DFT results

Calculations on electrons in the conduction band of β-SnSe with r2SCAN+SOC (remark: The undoped crystal's own electrons and holes change the coefficient by 10 μV/K or more up to 10¹⁹ per cm³ at 600 K and up to 10¹⁹ at 900 K, and the second set's often at heavier doping and lower temperature too. Those values, of which some even have their sign reversed, hang on the gap, and on giving electrons and holes the same relaxation time. r2SCAN usually makes a gap too narrow. HSE06 gives these bands a gap of 0.45 eV) yield a maximum S²σ/τ at room temperature for abs(S) ≥ 100 μV/K of 6.0 ×10¹⁰ W/(m K² s), a maximum S²σ/τ at 600 K for abs(S) ≥ 100 μV/K of 19 ×10¹⁰ W/(m K² s) and a maximum S²σ/τ at 900 K for abs(S) ≥ 100 μV/K of 90 ×10¹⁰ W/(m K² s).

With r²SCAN, we obtain for LaPtSbO6 [P312] (remark: signs depend on the cell's orientation) an electronic EO coefficient r22^el of -0.70 pm/V and an electronic EO coefficient r41^el of 0.00 pm/V.

With r2SCAN+SOC, we obtain for hole-type charge carriers in ZnInAlTeSe3 [P1] a thermoelectric power (TEP) at room temperature with doping of 1e+18 per cubic centimetre of 449 uV/K, a thermoelectric power (TEP) at room temperature with doping of 1e+19 per cubic centimetre of 260 uV/K, a thermoelectric power (TEP) at room temperature with doping of 1e+20 per cubic centimetre of 120 uV/K and a thermoelectric power (TEP) at room temperature with doping of 1e+21 per cubic centimetre of 55 uV/K.

With r2SCAN+SOC, we obtain for hole-type charge carriers in beta-MgCl2 [P-3m1] a thermoelectric power (TEP) at 900 K with doping of 1e+18 per cubic centimetre of 758 uV/K, a thermoelectric power (TEP) at 900 K with doping of 1e+19 per cubic centimetre of 560 uV/K, a thermoelectric power (TEP) at 900 K with doping of 1e+20 per cubic centimetre of 364 uV/K and a thermoelectric power (TEP) at 900 K with doping of 1e+21 per cubic centimetre of 183 uV/K.

Calculations on γ-TeO2 [P212121] with r²SCAN yield a band center of the strongest IR absorption of 615 cm^-1, a maximum IR mode intensity of 491 km/mol, a total integrated IR intensity of 3106 km/mol and a highest infrared-active longitudinal optical mode frequency of 818 cm^-1.

With r2SCAN+SOC, we obtain for electrons in BaAg2Se2 [P-3m1] a peak τ-scaled power factor σS²/τ at room temperature of 1.6 ×10¹⁰ W/(m K² s), a peak τ-scaled power factor σS²/τ at 600 K of 4.2 ×10¹⁰ W/(m K² s) and a peak τ-scaled power factor σS²/τ at 900 K of 7.5 ×10¹⁰ W/(m K² s).

With r2SCAN+SOC, we obtain for η-Ta2N3 (remark: The undoped crystal's own electrons and holes change the coefficient by 10 μV/K or more up to 10²¹ per cm³ at 300 K, up to 10²¹ at 600 K and up to 10²¹ at 900 K, and the second set's often at heavier doping and lower temperature too. Those values hang on the overlap, and on giving electrons and holes the same relaxation time. r2SCAN can close a real gap. HSE06 gives these bands no gap) a σ_c/τ (undoped, 300 K) of 57 ×10¹⁸ per Ω m s, a σ_c/τ (undoped, 600 K) of 60 ×10¹⁸ per Ω m s and a σ_c/τ (undoped, 900 K) of 64 ×10¹⁸ per Ω m s.

Calculations on electrons in the conduction band of BaAgBiTe3 [P21/m] with r2SCAN+SOC (remark: The undoped crystal's own electrons and holes change the coefficient by 10 μV/K or more up to 10¹⁹ per cm³ at 600 K and up to 10²⁰ at 900 K, and the second set's often at heavier doping and lower temperature too. Those values hang on the gap, and on giving electrons and holes the same relaxation time. r2SCAN usually makes a gap too narrow. HSE06 gives these bands a gap of 0.54 eV) yield a thermoelectric power (TEP) at 900 K with doping of 1e+18 per cubic centimetre of -120 uV/K, a thermoelectric power (TEP) at 900 K with doping of 1e+19 per cubic centimetre of -147 uV/K, a thermoelectric power (TEP) at 900 K with doping of 1e+20 per cubic centimetre of -148 uV/K and a thermoelectric power (TEP) at 900 K with doping of 1e+21 per cubic centimetre of -31 uV/K.